Computed values

Formula & Space group & System & Theory & Remark & Formation energy E_f [eV] \\
\hline
rhombohedral YSc5InN7 & R3m & neutral Y-on-Sc antisite (Y_Sc) (site 2 of 5), 42-atom cell, chemical potentials of the pure elements & PBEsol & - & 0.75 \\
tetragonal ordered AgBr0.75I0.25 & I-42m & neutral Ag-site vacancy (V_Ag), 32-atom cell, chemical potentials of the pure elements & r²SCAN & - & 0.80 \\
NiRhF6 & P312 & neutral F interstitial, 24-atom cell, from the pure elements & PBEsol & - & 1.48 \\
orthorhombic K2CuBr3 & Pnma & neutral K-site vacancy (V_K) (7-fold site), 48-atom cell, chemical potentials of the pure elements & r²SCAN & - & 3.49 \\
tetragonal W8Cr & I4/mmm & neutral W-site vacancy (V_W) (14-fold site), 27-atom supercell, W-rich conditions & r²SCAN & doubtful & 3.75 \\
hexagonal TiW2NbSe8 & P-6m2 & neutral Nb-on-W antisite (Nb_W), 36-atom cell, chemical potentials of the pure elements & rVV10 & - & -1.03 \\
monoclinic MgSc6HfO12 & C2 & neutral O-site vacancy (V_O) (site 1 of 6), 40-atom cell, chemical potentials of the pure elements & r2SCAN+D3(BJ)-ATM & - & 6.87 \\
triclinic Ba6PN2 & P-1 & neutral Ba-site vacancy (V_Ba) (next to 2 N and 1 P), 36-atom cell, chemical potentials of the pure elements & HSE06 & doubtful: it includes the strain energy of another functional's geometry & 1.10 \\
Cd3Zn3TeS3Se2 & Cm & neutral Cd vacancy (next to 1 S and 3 Se), 36-atom cell, from the pure elements & HSE06 & doubtful: it includes the strain energy of another functional's geometry & 4.24 \\
monoclinic RuCu4Al5 & Cm & neutral Ru-on-Al antisite (Ru_Al) (next to 5 Al, 5 Cu and 1 Ru), 30-atom cell, chemical potentials of the pure elements & PET-OMat-S (machine-learned potential) & - & 1.59 \\
tetragonal HfPt6Ga & P4/mmm & neutral N interstitial defect (N_i), 32-atom cell, chemical potentials of the pure elements & PET-MAD-S 1.6 (machine-learned potential) & - & 2.23 \\
CoAl2 & P4/mmm & neutral Co interstitial, 24-atom cell, Al-rich & r²SCAN & - & 0.48 \\